Calculated properties

ScZn12 in C2/m, neutral interstitial H atom (H_i), calculated in a cell of 26 atoms | GGA-PBEsol | maximum displacement of a host atom from its unrelaxed position: 0.280 Å
chalcopyrite BeN2Si, neutral N self-interstitial (N_i), calculated in a cell of 32 atoms | r2SCAN meta-GGA | maximum displacement of a host atom from its unrelaxed position: 0.832 Å
galena (PbS) in Fm-3m, neutral interstitial Cu atom (Cu_i), calculated in a cell of 32 atoms | GGA-PBE | maximum displacement of a host atom from its unrelaxed position: 0.309 Å
chalcopyrite CuGaTe2 in I-42d, neutral Li interstitial, 32-atom cell | GGA-PBE | maximum displacement of a host atom from its unrelaxed position: 0.141 Å
BiRbTe2 in P63/mmc, neutral Rb self-interstitial (Rb_i), calculated in a cell of 32 atoms | GGA-PBEsol | maximum displacement of a host atom from its unrelaxed position: 0.943 Å
GaAl5P6 in C222, neutral P interstitial, 24-atom cell | GGA-PBE | maximum displacement of a host atom from its unrelaxed position: 1.065 Å
Li4Sr in P63/mmc, neutral interstitial H atom (H_i), calculated in a cell of 30 atoms | GGA-PBE | maximum displacement of a host atom from its unrelaxed position: 0.390 Å